Q: What does r2SCAN+rVV10 give for K2HfBr2Cl4 [C2/m]?
A: The electron effective mass for density of states calculations is 6.9 mₑ, the electron effective density of states (Nc) at 300 K is 4.6e+20 cm^-3, the spacing of the two lowest CBs is 0.00 eV, the m_h is 3.7 mₑ, the DOS effective mass m*_DOS (holes) is 9.9 mₑ and the effective density of states in the valence band at 300 K is 7.8e+20 cm^-3.

Q: What does r2SCAN give for Bi4V2O11 [P-1, #2]?
A: The electron effective mass for density of states calculations is 1.4 mₑ, the electron effective density of states (Nc) at 300 K is 4.1e+19 cm^-3, the spacing of the two lowest CBs is 0.41 eV, the m_h is 2.5 mₑ, the DOS effective mass m*_DOS (holes) is 4.0 mₑ and the effective density of states in the valence band at 300 K is 2e+20 cm^-3.

Q: What does r2SCAN+U give for Sr2CoInO5 [Cmc21, #36]?
A: The electron effective mass for density of states calculations is 19 mₑ, the electron effective density of states (Nc) at 300 K is 2.1e+21 cm^-3, the energy separation to the next conduction band of the same spin is 0.00 eV, the m_h is 6.3 mₑ, the DOS effective mass m*_DOS (holes) is 9.3 mₑ and the effective density of states in the valence band at 300 K is 7.1e+20 cm^-3.

Q: What does r2SCAN give for SbAsO4 [P21/c, #14]?
A: The electron effective mass for density of states calculations is 1.4 mₑ, the electron effective density of states (Nc) at 300 K is 4.4e+19 cm^-3, the spacing of the two lowest CBs is 0.00 eV, the m_h is 2.0 mₑ, the DOS effective mass m*_DOS (holes) is 2.8 mₑ and the effective density of states in the valence band at 300 K is 1.2e+20 cm^-3.